First-principles data

Q: What does HSE06 give for orthorhombic Zn₂CdSe₃ (zinc cadmium selenide) (space group I2₁2₁2₁, #24)?
A: The energy of mixing ΔE_mix (reference states: ZnSe and CdSe, both in space group P6222) is 13.31 meV/atom.